Calculated properties

| compound | case | method | remark | result |
|---|---|---|---|---|
| bare siloxane-terminated α-quartz SiO2(0001) | reaction ZrCl4 → ZrCl3* + Cl* (dissociative adsorption), simulation box cross-sectional area: 1.44 nm2 | r²SCAN+rVV10 | one edge is a state of the slab's back | highest occupied level of the slab (before the step, relative to vacuum) -8.78 eV; lowest unoccupied level of the slab (before the step, relative to vacuum) -2.26 eV |
| β-Si3N4(0001) with 6.0 NH2 and 6.0 NH per nm² | etch step (*N)Si(OH)3 + H2O(g) + H2O(g) → *NH + H2O(g) + Si(OH)4(g) (H2O breaking the last Si-N back bond, with a second H2O as the proton's relay; once the site has reacted with 2 H2O), 1.50 nm² cell | r²SCAN+rVV10 | - | highest occupied level of the slab (before the step, relative to vacuum) -4.63 eV; lowest unoccupied level of the slab (before the step, relative to vacuum) -0.66 eV; highest occupied level of the slab (after the step, with any gaseous product gone, relative to vacuum) -4.28 eV; lowest unoccupied level of the slab (after the step, with any gaseous product gone, relative to vacuum) -0.56 eV |